DFT results

Sr2BiAlO6 (P2_1/c, monoclinic) | r2SCAN+rVV10 | formation energy per atom -2.56 eV per atom
ScTaCo2Sb2 (I-42d, tetragonal) | r2SCAN | ρ 9.17 g/cm3 | E_hull (compound itself excluded from the hull) -62 meV atom⁻¹ | cohesive energy 5.02 eV per atom
PdS2 (P21/c) | HSE06 | calculated minimum vertical gap between the valence and conduction bands 1.93 eV
(10-14)-oriented KYO2 surface (R-3m, rhombohedral) | r2SCAN | E_vac − E_VBM 4.08 eV
LaPS4 (I41/acd) | r2SCAN | formation energy per atom -1.33 eV per atom
Ca4TaO4 (P4/nmm) | r2SCAN | formation energy per atom -2.75 eV per atom
GdSn2TaV8O28 (P2_1, monoclinic) | HSE06 | calculated band gap 4.08 eV
ZrO(OH)2 (P21/c) | r2SCAN | shear modulus 53 GPa | Young modulus 131 GPa